First-principles data

crystal, space group, case, theory, result
scheelite-type YVO4, I41/a, "Ti substituting for V, 1 in 4", PBEsol+SOC, "net spin moment of the cell 0.997 μB; largest spin moment on one atom 0.144 μB; largest orbital moment on one atom, in size 0.001 μB"
KMoPO5Cl, P4/nmm, "Se atom occupying a P lattice site, site fraction 1/4", r2SCAN, lattice constant a 6.466 Å; lattice constant c 7.504 Å; mean distance from the doped site to its 4 nearest neighbours 1.935 Å; change in volume per atom 2.322 %